Calculated properties

Task: estimate the DFT-r2SCAN result for monoclinic BeCd2STe2 (#8).
Answer: bulk modulus B0 52 GPa

Task: estimate the DFT-PBEsol result for tetragonal Ag2CdSnSe4 (#121).
Answer: bulk modulus B0 54 GPa